Calculated properties

compound; symmetry; system; theory; remark; result
Rh8Co; I4/mmm; (001) surface, 3.7 Å film; hybrid DFT (HSE06); not the ground state; "density of states within about 0.2 eV of the Fermi level 0.455 states/eV per atom; spin polarisation near the Fermi level -44.90 %; largest spin moment on one atom 2.304 μB"
Nb3Ru; Pm-3n, No. 223; vanadium substitutional on Nb, site fraction 1/24; hybrid DFT (HSE06); -; density of states within about 0.4 eV of the Fermi level 0.540 states/eV per atom